DFT results

PBE+D3(BJ) run on BeZn2S2Te (Imm2, No. 44), (010) face, t_film = 7.8 Å (remark: doubtful: it includes the strain energy of another functional's geometry) finished: surface energy = 0.6 J/m²
PET-OMat-S (machine-learned potential) run on Nb4W2Ta3Mo (Amm2, No. 38) finished: transverse speed of sound in a polycrystal = 1.882 km/s, elastic Debye temperature = 244.0 K
RPBE run on CaAgP (P-62m, No. 189) (remark: doubtful: it includes the strain energy of another functional's geometry) finished: formation energy = -0.7 eV per atom
MACE-MPA-0 (machine-learned potential) run on ZrCuSiAs (P4/nmm), neutral Cu-on-As antisite, 32-atom cell, from the pure elements finished: formation energy = 1.5 eV
PBE+D3(BJ) run on SnSSe (P3m1), sheet, 1 layer finished: formation energy = -0.3 eV per atom
HSE06@PBE run on In2PAs (Pmn21) finished: calculated band gap = 0.8 eV
GGA-PBE run on Hf2CrCN2 (I4mm, No. 107) finished: net magnetic moment = 0.4 μB per atom
MACE-MPA-0+D3(BJ) (machine-learned potential) run on NaAgGa2Br8 (Amm2, No. 38) finished: highest zone-centre vibration of the computed cell = 266.5 cm⁻¹
GGA-PBE run on Mg3ZnO4 (I4/mmm), (100) surface, 10.7 Å film finished: mean distance to the nearest neighbour = 2.116 Å, distance between the film's outermost nuclei = 8.676 Å, shortest distance between two atoms = 2.092 Å
GGA-PBE run on TaNb2CN2 (Immm), (010) surface, 8.8 Å film (remark: doubtful: it includes the strain energy of another functional's geometry) finished: surface energy = 1.0 J/m²
LAK run on GaAl3O6 (R3, No. 146), Vac_Ga[0], vs. pure elements, 40 atoms/cell (remark: doubtful: it includes the strain energy of another functional's geometry) finished: formation energy = 9.4 eV
DFT-LDA run on MoSeTe (P-6m2, No. 187), Vac_Mo[0] (next to 6 Se), supercell of 24 atoms finished: net spin moment of the cell = 0.000 μB, largest spin moment on one atom = 0.000 μB